First-principles data

r2SCAN+rVV10 run on orthorhombic Ir2Si [Pnma], Fe_Si, sublattice concentration 1/8 (remark: doubtful: it includes the strain energy of another functional's geometry) finished: substitution energy = 1.5 eV